Simulation summary

Hf₂ZrVN₄ (R3m, No. 160), (112̄0) facet, 7.9 Å thick film by r²SCAN => average DOS within approximately ±0.2 eV of the Fermi level 0.508 states/eV per atom